{"formula": "WMoC2", "sg": "Imm2", "xc": "DFT-r2SCAN", "electronic density of states N(EF) with SO coupling [per eV per atom]": 0.04}
{"formula": "Nb3VTe8", "sg": "P-6m2", "xc": "r²SCAN+rVV10", "electronic density of states N(EF) with SO coupling [per eV per atom]": 0.49}
{"formula": "Sr2IrCu3Ga4", "sg": "P-4m2", "xc": "DFT-r2SCAN", "electronic density of states N(EF) with SO coupling [per eV per atom]": 0.48}
{"formula": "MnPt6Cu", "sg": "Fm-3m", "xc": "DFT-r2SCAN", "electronic density of states N(EF) with SO coupling [per eV per atom]": 0.85, "cohesion energy calculated with SO coupling [eV/atom]": 5.04}
{"formula": "BaNiSn2", "sg": "Cmmm", "xc": "DFT-r2SCAN", "electronic density of states N(EF) with SO coupling [per eV per atom]": 0.59}
{"formula": "CaNiSn", "sg": "C2/m", "xc": "DFT-r2SCAN", "electronic density of states N(EF) with SO coupling [per eV per atom]": 0.55}
{"formula": "Ta6Mo2Os", "sg": "C2/m", "xc": "DFT-r2SCAN", "electronic density of states N(EF) with SO coupling [per eV per atom]": 0.46}
{"formula": "Sr2Pt4AgZn3", "sg": "P-4m2", "xc": "DFT-r2SCAN", "electronic density of states N(EF) with SO coupling [per eV per atom]": 0.21}